vdW-DF3-opt1 gives the (101) surface of NiCu2Zn3 (space group P4/mmm) (10.4 Å film) (remark: doubtful: it includes the strain energy of another functional's geometry) a γ_surf of 1.68 J/m^2.
DFT (r2SCAN) gives trigonal Hf₃Au₂CuAl₃ (space group P31m) a unit cell dimension a of 6.736 angstrom and a length of lattice vector c of 4.010 angstrom.
rVV10 predicts that a neutral missing Te atom (site 4 of 4) in trigonal NbWTe₄ (space group P-3m1) (48-atom host supercell) (remark: doubtful: the cells may differ in a second way, such as a distortion that only some of them made, so their differences needn't come from the stated change) has a near-Fermi-level density of states (DOS, window half-width ≈ 0.4 eV) of 0.388 states/eV per atom.
DFT (r2SCAN) predicts that Be2GeSiAsP3 (space group P1) has a ρ_calc of 3.378 g/cm³, an average nearest-neighbor distance of 2.211 angstrom, a unit cell dimension a of 5.201 angstrom, a b-axis lattice constant of 5.208 angstrom, a length of lattice vector c of 6.366 angstrom and a mean bond length at the P site for 4-fold coordination of 2.237 angstrom.
HSE12s gives a sheet of WO2Cl2 (space group Cc) (1 layer) an ionization energy of 9.18 eV.
DFT-LDA predicts that tetragonal CrGeO₄ (space group I4₁md) has a magnetic moment per atom of 0.33 Bohr magnetons per atom.
PET-MAD-S 1.6 (machine-learned potential) gives Sb substituting for P (site 3 of 3) in Ga3Al2P5 (space group C2) (1 in 15) a ΔE_sub of 1.16 eV.
r2SCAN+D4 gives a beta-SrHN(110) slab (10.4 Å thick film) a computed energy band gap of 1.75 eV.
DFT (PBEsol) gives a slab model of the (100) surface of ZrRh₂ (≈11 Å thick, Rh → As substitution at the outermost Rh sites) a work function φ of 4.01 eV.
Experiment gives undoped TiO2 (phase not stated) a band gap of 3.03 eV (300 K). hybrid DFT (HSE06) predicts that a Fe-on-Ti substitution in baddeleyite-type TiO₂ (substitution level 1/16) has a computed largest eigenvalue gap in the neighborhood of the Fermi level of 2.036 eV, a computed electronic gap between occupied and empty levels of 2.036 eV, a total spin moment per cell of 4 μ_B and a maximum local spin moment of 3.425 μ_B.
DFT (PBEsol) predicts that orthorhombic Ni₃AsS (space group Pmc2₁) (remark: without LO-TO splitting) has a top zone-centre optical mode of 410 cm^-1.
DFT (PBEsol) predicts that orthorhombic CsPb₂Cl₅ (space group Immm) has a vt (polycrystal) of 1.435 km s⁻¹ and an elastic Debye temperature θD of 153.6 K.
DFT (PBEsol) gives a neutral Zn-on-Hg antisite defect (site 2 of 3) in orthorhombic Hg₃Zn₃Se₂Te₄ (space group Pmm2) (24-atom host supercell, chemical potentials taken from the elemental phases) a formation energy of -0.65 eV.
hybrid DFT (HSE06) predicts that a Nb-on-Mg substitution in tetragonal MgC₂ (space group P4₂/mnm) (substitution level 1/16) (remark: doubtful: the result may have an error that comes from the set-up or the analysis) has a maximum local spin moment of 0.510 μ_B.
optB86b-vdW gives tetragonal SrMnPdAs₂ (space group I-4m2) (remark: doubtful: it includes the strain energy of another functional's geometry) a formation energy of -0.64 eV/atom.
HSE12s predicts that a (001) film of CaCo4Sn6 (about 9 Å thick (on the ordered crystal's own axes), with Pb for the outermost Sn) (remark: doubtful: this k-mesh is coarse for a metal) has a work function φ of 4.07 eV.